DFT results

We ran the study of a magnetic slab (r2SCAN) on Co2VGe (Fm-3m) and found that its increase in the most magnetic element's local moment at the surface is -0.17 μ_B.
We ran the study of a magnetic slab (r2SCAN) on VFeCoGa (F-43m) and found that its increase in the most magnetic element's local moment at the surface is 0.78 μ_B.